Calculated properties

Fe4Hf3Ni2Ti3 [I4/mmm, no. 139] was studied in AM05 (remark: doubtful: it includes the strain energy of another functional's geometry), where its energy of mixing from Hf3Fe2Ni and Ti3Fe2Ni in the P4/mmm structure equals 19.67 meV/atom.